First-principles data

When Ca2Pd3Sn4 (space group Cmce) is calculated with DFT (r2SCAN), the intraband plasma frequency is 3.56 eV, the Fermi-surface rms average of v_F is 5.10 ×10⁵ m/s, the ρ_0λ product is 21.3 ×10⁻¹⁶ Ω m², the lowest plasma frequency ω_p is 3.10 eV, the ω_p,max is 4.32 eV and the ρ_0λ along the best axis is 15.0 ×10⁻¹⁶ Ω m².
We ran r²SCAN+U+rVV10 shifted to the HSE06 gap on BaCrCl4 (space group C2/m, no. 12) and found that its static refractive index n(0) is 1.71, its high-frequency relative permittivity is 2.92, its optical constant n at 589 nm is 1.73, its optical birefringence (λ → ∞) is 0.084, its birefringence Δn at 589 nm is 0.091 and its Abbe number V_d is 45.